We ran RPBE on a (001)-oriented surface of WMo2B2 [Pmmn] and found that its adsorption energy of intact N2 (RPBE) is -0.75 eV.
We ran RPBE on a (101)-oriented surface of MgCoSi [Pnma] and found that its adsorption energy of intact N2 (RPBE) is -0.45 eV.
We ran RPBE on a (10-11)-oriented surface of Eu3Pt2 [R-3] and found that its adsorption energy of intact N2 (RPBE) is -0.35 eV.
When a (110)-oriented surface of tantalum metal [Im-3m] is calculated with RPBE, the adsorption energy of intact N2 (RPBE) is -2.41 eV.